Simulation summary

ωB97M-V/SMD//B3LYP-D4 with no outer waters predicts that aqueous [ReO3(C2H4O2)(OH)] (distorted trigonal bipyramidal, singlet, ligand bound by 1 carboxyl O, protonated at carboxyl O; ligand, in any protonation state: acetate) has an intrinsic atomic orbital charge on Re of 2.25 e, an intrinsic atomic orbital charge on the acetate ligand of 0.11 e, an intrinsic atomic orbital charge on the hydroxide ligand of -0.36 e, a mean intrinsic atomic orbital charge per oxo ligand of -0.66 e and an intrinsic atomic orbital charge on the most positive H of 0.435 e.